{"formula": "P2ScZr", "sg": "R-3m", "xc": "LDA (VWN)", "theoretical VBM–CBM gap [eV]": 0.00}